Within DFT-HSE06, calcium copper fluoride (CaCu$_{2}$F$_{6}$) in No. 12 is found to have a computed band gap of 4.98 eV.
Na3CeI4Br2 in C2 was studied in r2SCAN+U, where its site moments (Ce) equals 1.02 μB.
Within DFT-r2SCAN, ordered AgGa$_{0.5}$Al$_{1.5}$ in No. 194 is found to have a states at the Fermi level of 0.26 per eV per atom.
Within r2SCAN+rVV10, C6H4ClN3O4 in P21 is found to have a hole mass (along a) of 2.1 m_e and a hole mass (along b) of 11 m_e.
Within DFT-r2SCAN, Pt5Ag4 in I4/mmm is found to have a resistivity times mean free path along worst axis of 13.8 ×10⁻¹⁶ Ω m².
Within DFT-r2SCAN, scandium cobalt germanide (ScCoGe$_{3}$) in No. 65 is found to have a mean Bader basin volume (Sc) of 11.9 Å³, a mean Bader basin volume (Co) of 14.3 Å³ and a mean Bader basin volume (Ge) of 19.2 Å³.
KI2 in I4/mmm was studied in r2SCAN+rVV10, where its computed band gap equals 1.62 eV.
intermetallic CaPd$_{4}$Al$_{6}$ in No. 187 was studied in DFT-r2SCAN (remark: metallic, and in good metals electrons carry most of the heat), where its bulk over shear modulus equals 2.71, its longitudinal sound speed equals 5.60 km/s, its transverse sound speed equals 2.79 km/s, its mean sound speed equals 3.13 km/s, its Debye temperature equals 364 K and its minimum lattice thermal conductivity equals 0.95 W/(m K).
Within r2SCAN+rVV10, cesium lithium manganese telluride (CsLiMnTe$_{2}$) in No. 119 is found to have an electron density of states mass of 2.5 m_e, an effective density of conduction states at 300 K of 1e+20 per cm³, a distance to the next conduction band of its spin of 0.00 eV, a hole mass of 0.87 m_e, a hole density of states mass of 0.90 m_e and an effective density of valence states at 300 K of 2.1e+19 per cm³.
yttrium rhodium boride (YRh$_{2}$B) in No. 63 was studied in DFT-r2SCAN, where its mean interband ε2 from 800 to 2500 nm equals 40.
Within r2SCAN+rVV10, C6H8K2O8 in P21/c is found to have a formation energy of -0.99 eV per atom.
inverse trirutile Cr$_{2}$TeO$_{6}$ was studied in r2SCAN+U, where its mean Bader basin volume (Cr) equals 7.7 Å³, its mean Bader basin volume (Te) equals 8.5 Å³ and its mean Bader basin volume (O) equals 11.7 Å³.
intermetallic VMo$_{4}$Ir$_{5}$ in No. 123 was studied in DFT-r2SCAN, where its mean Bader basin volume (V) equals 9.2 Å³, its mean Bader basin volume (Mo) equals 12.6 Å³ and its mean Bader basin volume (Ir) equals 17.1 Å³.
Within DFT-r2SCAN, intermetallic BaMgAu$_{4}$Zn$_{2}$ in No. 166 is found to have an electrons per atom (filled shells, Ba 5p) of 6.0, a band centre from the Fermi level (filled shells, Ba 5p) of -13.65 eV, an electrons per atom (filled shells, Au 5d) of 9.8, a band centre from the Fermi level (filled shells, Au 5d) of -4.74 eV, an electrons per atom (filled shells, Zn 3d) of 10 and a band centre from the Fermi level (filled shells, Zn 3d) of -7.57 eV.
intermetallic Sc$_{5}$Ni$_{4}$Ru in No. 123 was studied in DFT-r2SCAN, where its mean Bader basin volume (Sc) equals 10.7 Å³, its mean Bader basin volume (Ni) equals 20.3 Å³ and its mean Bader basin volume (Ru) equals 22.8 Å³.
C$_{4}$H$_{8}$Cl$_{2}$GeO$_{2}$ in No. 15 was studied in r2SCAN+rVV10, where its electrons per atom (filled shells, C 2p) equals 2.7, its band centre from the valence band top (filled shells, C 2p) equals -5.57 eV, its electrons per atom (filled shells, O 2p) equals 4.5, its band centre from the valence band top (filled shells, O 2p) equals -4.58 eV, its electrons per atom (filled shells, Cl 3p) equals 5.4 and its band centre from the valence band top (filled shells, Cl 3p) equals -2.02 eV.